Simulation summary

## B1 N2 Rb3 in P2/m
the learned potential PET-MAD, at its own relaxed structure and not DFT's results
volume after relaxation with a machine learning potential: 21.98 A^3/atom
formation energy from a machine learning potential at its own optimized geometries: -0.495 eV per atom
machine-learned force field energy above the hull of competing phases at MLFF-optimised geometries: 29 meV atom⁻¹

## Ge1 Li2 Mg1 O4 in P4122
r2SCAN meta-GGA results
remark: without LO-TO splitting
ω_max(Γ): 707 1/cm